Computed values

Within PBEsol ΔSCF on HSE06 geometries, an N atom (bonded to 3 Si at 1.74 to 1.79 Å; 2.6 Å from the defect's centre; 0.3 Å into the amorphous Si4O5N2 from the interface) at an O vacancy (charge 0; 2.7 Å into the amorphous Si4O5N2 from the interface) in a stack of Si4O5N2/Si(001) interface (remark: atoms' shifts narrowly missed their lab check; one small model of the interface) is found to have a N 1s core-level shift with respect to the mean binding energy in the interior of a-Si4O5N2 without the defect of -0.66 eV, a N 1s binding energy shift due to initial-state effects, relative to the line averaged over the interior of the amorphous Si4O5N2 before the defect is introduced of 0.39 eV and a screening contribution to the N 1s binding-energy shift with respect to the average inside the a-Si4O5N2 without the defect of -1.05 eV.
the transition state of the gas-phase ligand exchange WCl5 + SiH3N(CH3)2 → W(N(CH3)2)Cl4 + SiH3Cl (reaction path with spin multiplicity 2) was studied in ωB97X-D3(BJ), where its Si···Cl separation in the nascent bond equals 2.25 angstrom and its Si–Cl Mayer bond order (forming bond) equals 0.72.
Within rev-vdW-DF2, AlH3(N(CH3)3) adsorbed on Al-terminated θ-CuAl2(001) precovered with 1.1 dmap per nm² (1.83 nm² cell, dmap: 1-dimethylamino-2-propoxide) (remark: the surface itself rearranges) is found to have a nearest surface Cu distance from adsorbate Al of 2.60 angstrom, a shortest bond from adsorbate Al to surface Al of 2.62 angstrom, a nearest surface Al distance from adsorbate H of 1.74 angstrom, a length of the Al–N bond in the adsorbed state of 2.16 angstrom, a length of the C–N bond in the adsorbed state of 1.48 angstrom and a max. Al-H bond length (adsorbate) of 1.82 angstrom.
Within ωB97M-V/SMD//B3LYP-D4, the transition state in the aqueous cleavage of the Si-O bond of Si(CH3)3-OCH2CH3 by water (3 further explicit waters, in pure water, direct path with no adduct; at this point: Si-O forms, Si-O breaks and 4 H transfers) is found to have a Wiberg bond order (WBO) of the silicon–oxygen bond to the leaving group of 0.31, an intrinsic atomic orbital partial charge on the central silicon atom of 1.49 e, a partial charge on the leaving oxygen from intrinsic atomic orbital analysis of -0.57 e and a Wiberg bond order (WBO) of the forming silicon–oxygen bond of 0.37.
Within DD-PBE0 on HSE06 geometries, a N-on-O antisite (N_O) in disilicon dinitride oxide (Si2N2O) (Cmc2_1, no. 36) (charge +1, spin 1, about Cs symmetry, nucleus: Si with 4 N at 1.69 to 1.77 Å, 1.77 Å from the atom with the most spin, mean of 2 alike) (remark: HSE06, which gave the structure, may spread the hole too far) is found to have a Voronoi spin population of the atom of -0.016 electrons.
Within r2SCAN meta-GGA, an O atom (bonded to 4 In; 3.08 Å from the defect) at an O vacancy (charge 0; the missing O was bonded to 3 In; nearest metals In at 1.7 Å, In at 2.0 Å, In at 2.6 Å, In at 3.8 Å and In at 3.8 Å) in amorphous In2O3 (a-In2O3) (remark: not checked against measurements; a learned potential made the glass; it may ionize in a larger cell; with the core hole its sign may differ) is found to have an initial-state O 1s binding energy relative to the average for oxygen in the defect-free film of 0.20 eV and an initial-state contribution to the O 1s binding energy shift, referenced to the same atom with no defect present of -0.06 eV.
A defect pair of P incorporated on the Si sublattice and the O interstitial (P_Si–O_i) in β-silicon nitride (most favourable atomic arrangement for each defect charge) was studied in DD-r²SCAN (remark: not checked against measurements), where its relaxation volume in charge state 0 equals 2.1 Å3.
Within rev-vdW-DF2 on r²SCAN+rVV10 geometries, the reaction Si-C + HBr → Si-Br + H-C of one molecule with one Si-C bond in hydrogenated amorphous silicon carbonitride (SiCN:H) with 39% H (modelled as Si36N22C28H54) (at one 1.89 Å bond picked for a low transition state, with the attacked Si bonded to 1 H, 2 N and 1 C, and the leaving C to 1 H and 3 Si at angles of 99°, 112° and 124° to the bond) (remark: not checked against measurements; the glass is a bond-switching model) is found to have an energy of the unreacted molecule adjacent to the bond vs. the isolated molecule and guest-free glass of -0.50 eV.
Within r²SCAN+rVV10//rev-vdW-DF2, Rh(111) with adsorbed CH3C(CH3)NH (remark: the same calculation in rev-vdW-DF2 missed its lab check on binding energies; the slab's lower magnetic state isn't used) is found to have a harmonic free energy of adsorption at 10 Pa and 200 °C of -0.50 eV, a harmonic free energy of adsorption at 10 Pa and 300 °C of -0.21 eV and a harmonic free energy of adsorption at 10 Pa and 400 °C of 0.08 eV.
Within r²SCAN-D4//ωB97X-D3(BJ), gas-phase negative ion formation via e⁻ + Ti(O)H → TiO⁻ + H (remark: not checked against measurements) is found to have an Eth (thermochemical, 0 K) of 1.44 eV.
Within r²SCAN+rVV10, the reaction P-O + HCl → P-Cl + H-O of one molecule with one P-O bond in phosphosilicate glass with one P to eight Si (modelled as Si32P4O74) (at one 1.56 Å bond picked as typical, with the attacked P bonded to 4 O, and the leaving O to 1 P and 1 Si at an angle of 144° to the bond, with the molecule beside it, before it reacts) (remark: the glass is a bond-switching model) is found to have a P(attacked)–O(leaving) distance of 1.55 angstrom, a distance from the molecule-derived Cl to the attacked P site of 4.31 angstrom, a d(Cl_molecule–H_transferred) of 1.31 angstrom and a distance of the transferred hydrogen atom from the leaving oxygen atom of 4.30 angstrom.
[Sn(C3H4N2)(OH)(H2O)2]⁺ dissolved in water (seesaw, singlet, ligand bound by 1 ring N, protonated at ring N; ligand, in any protonation state: pyrazole) was studied in ωB97M-V/SMD//B3LYP-D4 with 12 explicit outer waters, where its total outer-water charge (IAO) equals 0.15 e.
Within HISS, a singly coordinated O bonded to one Hf near the a-HfO2/monolayer WSe2 interface (1.3 Å into the a-HfO2 from interface 1) (remark: one site in one model; the same calculation in HSE06 missed its lab check) is found to have a U_eff (q = 0) of -0.11 eV.
A Zn atom (neighbours O at 1.87, 1.91 and 1.92 Å; nearest metal Ga at 2.84 Å; 2.53 Å from the defect) at an O vacancy holding one H (charge 0; as H on metal; the missing O was bonded to 2 Ga and 1 Zn; nearest metals Zn at 1.9 Å, Ga at 2.0 Å, Ga at 2.0 Å, Zn at 2.5 Å and Ga at 3.3 Å) in Ga-Zn-O in the amorphous phase (Ga:Zn at. ratio 1:2) was studied in LAK on r²SCAN geometries (remark: not checked against measurements; a learned potential made the glass; it may ionize in a larger cell; the isotropic part lacks core polarization; this form is never the stable one in HSE06), where its isotropic ⁶⁷Zn hyperfine coupling constant equals 41.0 MHz, its ⁶⁷Zn hyperfine coupling Axx (smallest-magnitude principal value) equals 33.2 MHz, its ⁶⁷Zn hyperfine principal value (intermediate in magnitude) equals 34.4 MHz and its zinc-67 principal hyperfine parameter A of largest magnitude equals 55.5 MHz.
polar o-Hf0.5Zr0.5O2 co-doped on the cation sublattice with Ca (6.25%) and W (6.25%) (cell and ions relaxed to zero stress, single Hf14Zr14Ca2W2O64 SQS cell) was studied in DFT-LDA (remark: not checked against measurements), where its one third of the trace of the optical dielectric tensor equals 5.43.
the gas-phase dissociative ionization e⁻ + InMe(OH) → InMe⁺ + OH + 2 e⁻ was studied in PBE0-D3(BJ)//ωB97X-D3(BJ) (remark: not checked against measurements), where its Eth (thermochemical, 0 K) equals 9.71 eV.